First-principles data

crystal; space group; system; method; remark; surface energy [J/m²]
ZnSnPAs; Cc, monoclinic; (010) face, 12.3 Å film; LDA+U; doubtful: it includes the strain energy of another functional's geometry; 0.81